Simulation summary

tetragonal ScWF6 [P4/m, #83]
functional: r²SCAN
mass density: 4.33 g cm⁻³
energy above the lowest-energy combination of other phases: 169 meV per atom
crystal binding energy relative to isolated atoms: 5.38 eV per atom

rhombohedral Tl2Mg(CO3)2 [R-3m, #166]
functional: HSE06
calculated min. direct gap: 4.78 eV